Computed values

At the PBEsol level, Co2Pd3Pt3 (Fmmm) (remark: not the ground state) shows a near-Fermi-level density of states (DOS, window half-width ≈ 0.4 eV) of 1.486 states/eV per atom and a largest local magnetic moment (spin contribution) of 2.074 μ_B. At the r²SCAN level, HgInGa4Se8 (P-42m) (-1% biaxial strain in the (001) plane) (remark: doubtful: the average over energy may be far from the value at the Fermi level itself, and can even change the other way) shows a near-Fermi-level density of states (DOS, window half-width ≈ 0.4 eV) of 0.236 states/eV per atom. At the PBEsol level, Zn4Pd6SnPb (C2/m) shows a near-Fermi-level density of states (DOS, window half-width ≈ 0.4 eV) of 0.397 states/eV per atom. According to MGGAC, CaYSe2 (Fd-3m) has a near-Fermi-level density of states (DOS, window half-width ≈ 0.4 eV) of 0.351 states/eV per atom. At the HSE06 level, Fe2CoMn3 (P2/m) (biaxial ε∥ = -1%, (010) plane) shows a near-Fermi-level density of states (DOS, window half-width ≈ 0.4 eV) of 0.317 states/eV per atom and a largest local magnetic moment (spin contribution) of 3.467 μ_B. At the TASK level, Li2Sn3PbTe6 (C2/m) shows a near-Fermi-level density of states (DOS, window half-width ≈ 0.4 eV) of 0.348 states/eV per atom. At the r2SCAN+D3(BJ) level, C6H8Bi8S8 (C2/m) (3 GPa) (remark: doubtful: the cells may differ in a second way, such as a distortion that only some of them made, so their differences needn't come from the stated change) shows a near-Fermi-level density of states (DOS, window half-width ≈ 0.4 eV) of 0.230 states/eV per atom. At the AM05 level, Al5BP6 (C2/m) shows a near-Fermi-level density of states (DOS, window half-width ≈ 0.4 eV) of 0.223 states/eV per atom. According to BEEF-vdW, ZrNb2Si2C5 (P3m1) (ordered P3m1 structure with 20% unlike-atom pairs) has a near-Fermi-level density of states (DOS, window half-width ≈ 0.4 eV) of 0.299 states/eV per atom. At the PBEsol level, ZrTi7Au2Ag2 (I4mm) (+2.25% biaxial strain in the (001) plane) shows a near-Fermi-level density of states (DOS, window half-width ≈ 0.4 eV) of 0.744 states/eV per atom, an energy difference ΔE with respect to the unstrained lattice of 4.485 meV per atom and a mean in-plane stress (negative in compression) of 1.983 GPa. At the PBEsol level, SnGe11 (C222) (biaxial ε∥ = -1%, (010) plane) shows a near-Fermi-level density of states (DOS, window half-width ≈ 0.4 eV) of 0.049 states/eV per atom, an energy difference ΔE with respect to the unstrained lattice of 1.823 meV per atom and a mean in-plane stress (negative in compression) of -1.198 GPa. According to r²SCAN, Nb6Co5Cu (Immm) has a near-Fermi-level density of states (DOS, window half-width ≈ 0.4 eV) of 0.543 states/eV per atom, a spin polarization P close to the Fermi level of 23.90 % and a largest local magnetic moment (spin contribution) of 1.667 μ_B. According to LDA, SrTa7O9 (P4/mmm) has a near-Fermi-level density of states (DOS, window half-width ≈ 0.4 eV) of 0.232 states/eV per atom. At the PBEsol level, Mn2Rh5Cu (I4/mmm) (remark: not the ground state) shows a near-Fermi-level density of states (DOS, window half-width ≈ 0.4 eV) of 1.245 states/eV per atom and a largest local magnetic moment (spin contribution) of 2.966 μ_B. At the r2SCAN+SOC level, ScRhGa (Pnma) shows a near-Fermi-level density of states (DOS, window half-width ≈ 0.4 eV) of 0.597 states/eV per atom. According to LDA, BaMnNiAs2 (I-4m2) (spins up-up-down) has a near-Fermi-level density of states (DOS, window half-width ≈ 0.4 eV) of 0.710 states/eV per atom, a largest local magnetic moment (spin contribution) of 0.000 μ_B and an energy relative to the ferromagnetically initialized state of 0.000 meV per Mn atom. At the r²SCAN level, Ba4WSnO8 (P4/mmm) shows a near-Fermi-level density of states (DOS, window half-width ≈ 0.4 eV) of 0.211 states/eV per atom. According to HSE06, Ta3HfO8 (Cmmm) (remark: doubtful: the cells may differ in a second way, such as a distortion that only some of them made, so their differences needn't come from the stated change) has a near-Fermi-level density of states (DOS, window half-width ≈ 0.4 eV) of 0.613 states/eV per atom. At the v2-sregTM level, Co2PtSiGe (Amm2) (at 6 GPa) shows a near-Fermi-level density of states (DOS, window half-width ≈ 0.4 eV) of 0.579 states/eV per atom and a largest local magnetic moment (spin contribution) of 1.135 μ_B. At the optPBE-vdW level, TaV2Mo2Si10 (I4/mmm) shows a near-Fermi-level density of states (DOS, window half-width ≈ 0.4 eV) of 0.294 states/eV per atom. According to sX-LDA, Mo3WTi2C6 (P-3m1) has a near-Fermi-level density of states (DOS, window half-width ≈ 0.4 eV) of 0.394 states/eV per atom. According to r²SCAN, BaMgZnGa2 (C2) has a near-Fermi-level density of states (DOS, window half-width ≈ 0.4 eV) of 0.427 states/eV per atom and a configurational energy (I-4m2 ordering taken as zero) of -6.333 meV per atom. According to PBEsol, Zr3In2S6 (C2/m) has a near-Fermi-level density of states (DOS, window half-width ≈ 0.4 eV) of 0.353 states/eV per atom. According to LDA, Ca4Ni4Si3Ge (R3) (biaxial ε∥ = +4.5%, (0001) plane) has a near-Fermi-level density of states (DOS, window half-width ≈ 0.4 eV) of 0.426 states/eV per atom.